Relaxed structures from a DFT study of these cases:
- Hf(NO3)4 adsorbed on a full inhibitor layer of (dimethylamino)trimethylsilane (bound by SiMe3(NMe2) → SiC5H14N* + ½ H2; 1.9 per nm²) on bare Ru(0001)
- the reaction Hf(NO3)4 → HfN4O12* (with its ring open) at a full inhibitor layer of (dimethylamino)trimethylsilane (bound by SiMe3(NMe2) → SiC5H14N* + ½ H2; 1.9 per nm²) on bare Ru(0001)
- the reaction Hf(NO3)4 → Hf(NO3)4* (between the inhibitors) at a full inhibitor layer of (dimethylamino)trimethylsilane (bound by SiMe3(NMe2) → SiC5H14N* + ½ H2; 1.9 per nm²) on bare Ru(0001)
- Hf(NO3)4 adsorbed on a full inhibitor layer of (dimethylamino)trimethylsilane (bound by SiMe3(NMe2) → SiC5H14N* + ½ H2; 1.9 per nm²), less one molecule per cell, on bare Ru(0001)
- the reaction Hf(NO3)4 → HfN4O12* (with its ring open) at a full inhibitor layer of (dimethylamino)trimethylsilane (bound by SiMe3(NMe2) → SiC5H14N* + ½ H2; 1.9 per nm²), less one molecule per cell, on bare Ru(0001)

They can include metastable forms and reference structures, such as a clean host or a free molecule. Learned potentials proposed many of the starting structures, and made any amorphous part.

A slab (C15H42HfN7O12Ru100Si3), relaxed in r2SCAN+rVV10 with the first 50 atoms held:
180
Lattice="13.485 0 0 -6.7425 11.6784 0 0 0 30" pbc="T T F"
Ru 0 1.557 6
Ru 2.697 1.557 6
Ru 5.394 1.557 6
Ru 8.091 1.557 6
Ru 10.788 1.557 6
Ru -1.349 3.893 6
Ru 1.348 3.893 6
Ru 4.045 3.893 6
Ru 6.742 3.893 6
Ru 9.439 3.893 6
Ru -2.697 6.229 6
Ru 0 6.229 6
Ru 2.697 6.229 6
Ru 5.394 6.229 6
Ru 8.091 6.229 6
Ru -4.046 8.564 6
Ru -1.349 8.564 6
Ru 1.348 8.564 6
Ru 4.045 8.564 6
Ru 6.742 8.564 6
Ru -5.394 10.9 6
Ru -2.697 10.9 6
Ru 0 10.9 6
Ru 2.697 10.9 6
Ru 5.394 10.9 6
Ru 1.348 0.779 8.126
Ru 4.045 0.779 8.126
Ru 6.742 0.779 8.126
Ru 9.439 0.779 8.126
Ru 12.136 0.779 8.126
Ru 0 3.114 8.126
Ru 2.697 3.114 8.126
Ru 5.394 3.114 8.126
Ru 8.091 3.114 8.126
Ru 10.788 3.114 8.126
Ru -1.349 5.45 8.126
Ru 1.348 5.45 8.126
Ru 4.045 5.45 8.126
Ru 6.742 5.45 8.126
Ru 9.439 5.45 8.126
Ru -2.697 7.786 8.126
Ru 0 7.786 8.126
Ru 2.697 7.786 8.126
Ru 5.394 7.786 8.126
Ru 8.091 7.786 8.126
Ru -4.046 10.121 8.126
Ru -1.349 10.121 8.126
Ru 1.348 10.121 8.126
Ru 4.045 10.121 8.126
Ru 6.742 10.121 8.126
Ru 2.695 1.567 10.238
Ru 5.396 1.569 10.246
Ru -2.687 6.221 10.246
Ru -1.339 8.56 10.239
Ru 4.043 8.567 10.25
Ru 6.734 8.559 10.24
Ru 5.385 10.895 10.247
Ru 0.008 1.568 10.251
Ru 8.095 1.559 10.252
Ru 10.784 1.56 10.254
Ru -1.338 3.888 10.254
Ru 1.348 3.885 10.262
Ru 4.046 3.893 10.252
Ru 6.742 3.903 10.255
Ru 9.44 3.888 10.251
Ru 0 6.227 10.251
Ru 2.697 6.227 10.26
Ru 5.401 6.232 10.259
Ru 8.078 6.23 10.25
Ru -4.058 8.569 10.254
Ru 1.342 8.569 10.262
Ru -5.383 10.908 10.253
Ru -2.695 10.885 10.253
Ru 0.007 10.887 10.252
Ru 2.688 10.895 10.254
Ru 12.133 0.747 12.296
Ru 1.308 0.756 12.335
Ru 4.04 0.768 12.299
Ru 6.719 0.798 12.296
Ru 9.447 0.804 12.294
Ru 2.718 3.118 12.295
Ru 5.362 3.129 12.286
Ru 8.11 3.095 12.294
Ru 10.762 3.109 12.293
Ru 4.028 5.445 12.297
Ru -1.316 5.468 12.286
Ru 1.356 5.47 12.297
Ru 9.47 5.459 12.295
Ru -2.699 7.796 12.301
Ru -0.005 7.762 12.294
Ru 2.711 7.769 12.294
Ru 5.374 7.807 12.291
Ru 8.137 7.758 12.337
Ru -4.045 10.12 12.297
Ru 4.051 10.088 12.286
Ru 6.758 10.116 12.303
Ru -1.348 10.17 12.336
Ru 0.003 3.146 12.412
Ru 6.709 5.444 12.404
Ru 1.381 10.1 12.412
C 0.062 0.235 14.037
C 9.212 6.92 14.036
C -1.164 11.506 14.036
H 12.412 0.465 14.16
H 6.344 0.694 14.163
H 9.575 5.819 14.157
H 4.664 0.275 14.482
H -3.421 7.483 14.477
H 6.873 10.895 14.477
N -0.036 3.097 14.718
N 6.728 5.462 14.696
N 1.366 10.15 14.72
H 8.615 0.541 14.827
H 11.404 2.5 14.816
H 6.486 3.368 14.807
H 8.18 3.906 14.796
H -1.799 4.252 14.801
H 3.248 11.099 14.815
H 3.053 2.099 14.89
H 4.715 4.852 14.937
H 4.946 6.61 14.888
H -1.05 7.981 14.877
H 6.178 8.648 14.941
H 2.96 8.781 14.932
H 1.798 4.149 14.983
H 0.344 5.162 14.97
H 1.354 8.035 14.97
C -1.427 3.296 15.188
C 7.178 4.133 15.178
C 2.233 11.253 15.198
Si 0.635 1.5 15.295
C 0.758 4.203 15.302
C 5.369 5.674 15.254
Si 7.834 6.787 15.296
C 1.93 8.903 15.289
Si -0.355 10.369 15.289
C 2.453 1.633 15.677
C 6.883 8.333 15.715
C -1.155 8.73 15.667
H 2.836 0.616 15.82
H -2.226 8.914 15.805
H 7.612 9.14 15.843
H -1.475 3.32 16.284
H 7.188 4.084 16.271
H 5.395 5.687 16.349
H 2.269 11.282 16.294
H 0.713 4.169 16.399
H 1.94 8.944 16.387
H 2.6 2.178 16.614
H -0.759 8.324 16.602
H 6.353 8.202 16.664
H 6.783 0.634 16.831
H 12.235 0.897 16.847
H 9.247 5.358 16.814
C -0.177 1.078 16.932
C 8.59 6.223 16.918
C -0.328 11.29 16.92
H 0.28 0.159 17.313
O 1.242 6.62 17.333
H 9.19 7.046 17.321
H -1.356 11.348 17.292
O 2.982 5.27 17.397
H -0.013 1.846 17.692
H 7.826 5.991 17.665
H 0.26 10.78 17.688
O 5.093 3.587 17.838
N 2.086 6.034 17.949
O 6.955 2.564 18.424
N 5.972 3.182 18.71
O 5.27 6.349 18.786
O 2.536 3.021 19.153
O 2.209 6.078 19.236
Hf 3.915 4.709 19.295
O 5.666 3.554 19.913
N 5.361 6.786 20.014
O 6.029 7.717 20.335
N 2.274 3.004 20.432
O 4.64 6.084 20.826
O 1.507 2.253 20.944
O 2.951 3.909 21.069
